CrPt5, (010)-oriented film, about 12 Å thick, with Au for the outermost Pt; HSE06; WF 4.85 eV
Heusler ScNi2Al, (110) surface, 4.2 Å film; HSE06; WF 3.40 eV
Ag3SiTe4 [Pmn21], (010) surface, 7.6 Å film; HSE06; WF 5.56 eV
Ni3Al [P63/mmc], (0001) surface, 8.1 Å film; r2SCAN (remark: doubtful); WF 4.92 eV
YSc2Te4 [No. 12], (001) surface, 12.8 Å film; LDA; WF 4.87 eV
SrMgZnGe2 [No. 119], (100) surface, 8.8 Å film; HSE06; WF 3.25 eV
CaRhBi2 [No. 129], (101) surface, 8.2 Å film; r2SCAN; WF 4.04 eV
FeRh2Ge, (100)-oriented film, about 8 Å thick (on the ordered crystal's own axes), with Ru for the outermost Fe; PBEsol; WF 4.79 eV
LaNiAs2 [No. 129], (100) surface, 7.9 Å film; PBEsol; WF 3.60 eV
TiNb4Mo5 [No. 123], (110) surface, 9.0 Å film; r2SCAN; WF 4.50 eV
PtAg [R-3m], (0001) surface, 9.4 Å film; TM; WF 4.81 eV
TaCoCuAl [No. 99], (110) surface, 8.0 Å film; PBEsol; WF 4.50 eV
Mo2ReSSe5 [No. 8], ultrathin sheet, 2 layers; r2SCAN+SOC (remark: doubtful); WF 4.09 eV
IrCuO4 [No. 109], (110) surface, 8.8 Å film; r2SCAN; WF 6.73 eV
PtPd8As2 [No. 12], (110) surface, 3.8 Å film; r2SCAN; WF 4.70 eV
CaAu2GaAl, (100)-oriented film, about 8 Å thick; HSEsol+SOC; WF 3.99 eV
Nb5Ni, (010)-oriented film, about 13 Å thick ({110} on the underlying cubic axes), with Ti for the outermost Nb; r2SCAN; WF 4.47 eV
OsO2Cl2 [I4/mmm], sheet, 3 layers; r2SCAN+D3(BJ) (remark: doubtful); WF 7.04 eV
Sc3SiN, (100)-oriented film, about 9 Å thick (on the ordered crystal's own axes), with Lu for the outermost Sc; r2SCAN; WF 2.90 eV
VMnRuCo [F-43m], (110) surface, 6.2 Å film; LDA (remark: doubtful); WF 4.78 eV
CaLa, (110)-oriented film, about 10 Å thick ({100} on the underlying cubic axes), with Ba for the outermost Ca; r2SCAN; WF 2.46 eV
LaCoIrGe2 [No. 119], (100) surface, 4.1 Å film; HSE06; WF 3.99 eV
ZrPd2In, (110)-oriented film, about 9 Å thick, with Sn for the outermost In; PBEsol; WF 4.15 eV
Hf2Ge [No. 140], (101) surface, 4.1 Å film; r2SCAN; WF 3.72 eV